Calculated properties

formula; space group; method; remark; net moment [μB per atom]
SrCa15Ge16N32; I-4; r2SCANh; -; 0.00
rutile germanium oxide; -; r2SCAN; -; 0.00
clinopyroxene magnesium metagermanate; -; HSE06; -; 0.00
BaCd2Cl6; P-31m; r2SCAN+rVV10; -; 0.00
NiMgSi2; P21/m, monoclinic; r2SCAN; -; 0.00
Ag7Ba8KTe8F8; I-4m2, tetragonal; r2SCAN+rVV10; -; 0.00
KMg4Al9Si9O36; P1; r2SCAN; -; 0.00
GaMnRbF6; Pnma, orthorhombic; r2SCAN; -; 0.00
zinc telluride; -; r2SCAN+rVV10; -; 0.00
ReAl31O48; R3, rhombohedral; r2SCAN; the magnetic order is undecided; 0.03
AgSmO2; R-3m, rhombohedral; HSE06; 4f moments left out; 0.00
Mg2RhCu3; R-3m; r2SCAN+rVV10; -; 0.00
Zr5Te4; I4/m; r2SCAN+rVV10; -; 0.00
monoclinic cupric fluoride; -; r2SCAN; -; 0.00
ZrFe15Pt40; P1; r2SCAN; -; 1.12
Cu8HfMg3; R3m, rhombohedral; r2SCAN; -; 0.00
zirconium(I) bromide; R-3m, rhombohedral; r2SCAN+rVV10; -; 0.00
TaNbTe4; P1; r2SCAN+rVV10; -; 0.00
Zr4AlN3; P63/mmc, hexagonal; r2SCAN+rVV10; -; 0.00
SnInLi5; R3m, rhombohedral; r2SCAN; -; 0.00
Nd2PtO4; I4/mmm; r2SCAN; 4f moments left out; 0.00
La3Au7Ge4; C2/m; r2SCAN; -; 0.00
InRuSc; I4mm, tetragonal; r2SCAN; -; 0.00
SnBe16Si15As32; I-4, tetragonal; r2SCANh; -; 0.00
BiIn2P; I-42d, tetragonal; HSE06+D3; -; 0.00
Ni4Cu3Si; I4/mmm; r2SCAN; -; 0.00
Th2Ni2Hg; P4/mbm; r2SCAN; -; 0.00
Na2Cu3O6; C2/m; r2SCAN; the magnetic order is undecided; 0.09
WZ indium(III) phosphide; -; HSE06+D3; -; 0.00
BePd2Ti; P4/mmm, tetragonal; r2SCAN; the magnetic order is undecided; 0.00
Hf2ScN3; Immm, orthorhombic; r2SCAN; -; 0.00
magnesium zirconium trioxide; R3c, rhombohedral; r2SCAN; -; 0.00